Computed values

[TPSS] Pb2TiSnO6 [Amm2] (remark: doubtful: the cell's symmetry or starting geometry may have kept it from a lower structure): electron effective mass = 0.35 m_e